Computed values

Compound & Symmetry & Functional & Cell volume per atom [Å3/atom] \\
\hline
MgZn2Te3 & No. 115 & PET-OMAD-S (machine-learned potential) & 29.7 \\